Calculated properties

A15 Nb3Sn [Pm-3n], +1% uniaxial strain along [111]; DFT (PBEsol); electronic density of states near the Fermi level (within about 0.2 eV) 1.451 states/eV per atom; energy relative to the unstrained structure 0.588 meV/atom; uniaxial stress (tension positive) 0.884 GPa
tetragonal WNbVC$_3$ [I4mm, No. 107], uniaxial ε_[100] = +1.5%, ε$_⊥$ = 0; DFT (PBEsol); electronic density of states near the Fermi level (within about 0.2 eV) 0.485 states/eV per atom; energy relative to the unstrained structure 4.116 meV/atom; uniaxial stress (tension positive) 8.608 GPa
ZrPd6In [P4/mmm]; r2SCAN meta-GGA; electronic density of states near the Fermi level (within about 0.2 eV) 0.257 states/eV per atom
rhombohedral ordered Si$_{0.5}$Ge$_{0.125}$Sn$_{0.375}$ [R3m, No. 160], +2% biaxial (0001) strain at constant perpendicular cell length; r2SCAN meta-GGA; electronic density of states near the Fermi level (within about 0.2 eV) 0.127 states/eV per atom; half-trace of the in-plane stress tensor (compression negative) 2.558 GPa
trigonal VRuZr$_2$N$_4$ [P3m1, No. 156], using the Zr$_2$NbVN$_4$ cell parameters; r2SCAN meta-GGA; electronic density of states near the Fermi level (within about 0.2 eV) 0.553 states/eV per atom
trigonal Ni$_3$Ca$_2$ [P$\bar{3}$m1, No. 164]; DFT (PBEsol); electronic density of states near the Fermi level (within about 0.2 eV) 0.852 states/eV per atom; G$_H$ 23.22 GPa; modulus of elasticity (Hill average) 59.11 GPa; elastic stiffness c11 137.9 GPa; elastic stiffness c12 45.05 GPa; elastic stiffness c13 9.34 GPa
hexagonal Zn$_3$Ni$_2$Zr [P6/mmm, No. 191]; HSE03; electronic density of states near the Fermi level (within about 0.2 eV) 0.519 states/eV per atom
TaCu3 [Pm-3m], on the lattice of VCu3; r2SCAN meta-GGA; electronic density of states near the Fermi level (within about 0.2 eV) 1.333 states/eV per atom; mean Fermi speed 2.579 10⁵ m/s
Zr3Bi [P63/mmc]; MS1; electronic density of states near the Fermi level (within about 0.2 eV) 1.188 states/eV per atom
tetragonal Ga$_2$ScYN$_4$ [P4/mmm, No. 123], using the YScIn$_2$N$_4$ cell parameters; HSE06 hybrid DFT; electronic density of states near the Fermi level (within about 0.2 eV) 0.058 states/eV per atom
monoclinic InAlCd$_4$Sr$_2$Si$_2$ [C2, No. 5], under 1 GPa; r2SCAN meta-GGA; electronic density of states near the Fermi level (within about 0.2 eV) 0.213 states/eV per atom
MgYSn2 [P4/mmm]; DFT-LDA; electronic density of states near the Fermi level (within about 0.2 eV) 0.455 states/eV per atom; mean Fermi speed 7.019 10⁵ m/s
hexagonal Zn$_6$ZrSc$_2$ [P6/mmm, No. 191]; DFT (PBEsol); electronic density of states near the Fermi level (within about 0.2 eV) 0.747 states/eV per atom; G$_H$ 62.41 GPa; modulus of elasticity (Hill average) 153.8 GPa; elastic stiffness c11 207.3 GPa; elastic stiffness c12 50.54 GPa; elastic stiffness c13 60.74 GPa
La2Au3Si [Pmm2]; vdW-DF-cx; electronic density of states near the Fermi level (within about 0.2 eV) 0.643 states/eV per atom
trigonal Hg$_2$Ag$_2$LaMg [P$\bar{3}$m1, No. 164]; AM05; electronic density of states near the Fermi level (within about 0.2 eV) 0.640 states/eV per atom
ScPdCu [Cmcm]; BLYP; electronic density of states near the Fermi level (within about 0.2 eV) 0.705 states/eV per atom